## CoB(110) [Pnma, No. 62], film 3.9 angstroms in thickness
PBEsol results
density of states within about 0.2 eV of the Fermi level: 0.794 states/eV per atom
spin polarisation near the Fermi level: -19.62 %
largest spin moment on one atom: 0.644 μB

## InBiS2, (100) film, about 12 Å thick (on the ordered crystal's own axes), with O for the outermost S
r2SCAN results
density of states within about 0.2 eV of the Fermi level: 0.140 states/eV per atom

## AgRh2Sc3 [P4/mmm, No. 123]
BEEF-vdW results
remark: doubtful
density of states within about 0.2 eV of the Fermi level: 0.580 states/eV per atom

## NiCo2Fe3(11-20) [P3m1, No. 156], film 3.7 angstroms in thickness
r2SCAN results
remark: not the ground state
density of states within about 0.2 eV of the Fermi level: 0.676 states/eV per atom
spin polarisation near the Fermi level: -58.21 %
largest spin moment on one atom: 3.187 μB